Hg3Zn5S6Te2 [P3m1], +0.5% uniaxial strain along [0001]
functional: MACE-MPA-0 (machine-learned potential)
energy difference ΔE with respect to the unstrained lattice: 0.152 meV atom⁻¹
uniaxial stress (tension positive): 0.391 GPa

wurtzite InP [P63mc], -2.4% biaxial strain in the (10-10) plane, other dimensions held
functional: PBEsol
energy difference ΔE with respect to the unstrained lattice: 15.28 meV atom⁻¹
direction-averaged in-plane stress σ<sub>ip</sub> (positive for tension): -4.209 GPa

Mo3Al2C [P4132], +3% biaxial strain in the (110) plane
functional: PET-MAD-S 1.6 (machine-learned potential)
energy difference ΔE with respect to the unstrained lattice: 30.07 meV atom⁻¹
direction-averaged in-plane stress σ<sub>ip</sub> (positive for tension): 11.38 GPa

Rb<sub>2</sub>AgBiBr<sub>6</sub> [No. 225], +2% uniaxial strain along [111], other dimensions held
functional: PET-OMat-S (machine-learned potential)
energy difference ΔE with respect to the unstrained lattice: 1.291 meV atom⁻¹
uniaxial stress (tension positive): 0.554 GPa

Pb<sub>7</sub>Bi<sub>2</sub> [No. 162], -1.6% biaxial strain in the (0001) plane
functional: PET-OMAD-S (machine-learned potential)
energy difference ΔE with respect to the unstrained lattice: 3.070 meV atom⁻¹
direction-averaged in-plane stress σ<sub>ip</sub> (positive for tension): -1.064 GPa

Mg<sub>3</sub>P<sub>2</sub>O<sub>8</sub> [No. 64], -1% biaxial strain in the (001) plane
functional: PBEsol
energy difference ΔE with respect to the unstrained lattice: 1.788 meV atom⁻¹
direction-averaged in-plane stress σ<sub>ip</sub> (positive for tension): -2.579 GPa

SrCaMg<sub>4</sub>O<sub>6</sub> [No. 12], +1.5% biaxial strain in the (001) plane, other dimensions held
functional: PBEsol
energy difference ΔE with respect to the unstrained lattice: 4.711 meV atom⁻¹
direction-averaged in-plane stress σ<sub>ip</sub> (positive for tension): 4.445 GPa

Mg<sub>3</sub>BN<sub>3</sub> [No. 123], +1.5% uniaxial strain along [001]
functional: PET-OMat-S (machine-learned potential)
energy difference ΔE with respect to the unstrained lattice: 1.529 meV atom⁻¹
uniaxial stress (tension positive): 3.010 GPa

WMo<sub>2</sub>O<sub>8</sub> [No. 164], +3% biaxial strain in the (001) plane, other dimensions held
functional: rev-vdW-DF2
remark: doubtful
energy difference ΔE with respect to the unstrained lattice: 15.15 meV atom⁻¹

SrZrO<sub>3</sub> [No. 62], +3% biaxial strain in the (100) plane, other dimensions held
functional: r2SCAN
energy difference ΔE with respect to the unstrained lattice: 27.52 meV atom⁻¹
direction-averaged in-plane stress σ<sub>ip</sub> (positive for tension): 9.879 GPa

In<sub>2</sub>Al<sub>4</sub>AsPSb<sub>4</sub> [No. 8], +1.12% shear strain between [001] and [010]
functional: PET-OMAD-S (machine-learned potential)
energy difference ΔE with respect to the unstrained lattice: 0.281 meV atom⁻¹
shear stress component: 0.279 GPa

Zr<sub>3</sub>NbAl<sub>2</sub>C<sub>2</sub> [No. 156], -1% biaxial strain in the (0001) plane
functional: PET-OMat-S (machine-learned potential)
energy difference ΔE with respect to the unstrained lattice: 3.033 meV atom⁻¹
direction-averaged in-plane stress σ<sub>ip</sub> (positive for tension): -2.936 GPa